Computed values

| formula | symmetry | functional | bulk modulus K [GPa] |
|---|---|---|---|
| Sc4MgIr3 | R-3m | DFT-r2SCAN | 137 |
| Ba2Cu3O4F2 | I4/mmm | DFT-r2SCAN | 69 |
| YPd3 | P6_3/mmc | DFT-r2SCAN | 135 |
| RbMo3Te3 | P6_3/m | r²SCAN+rVV10 | 34 |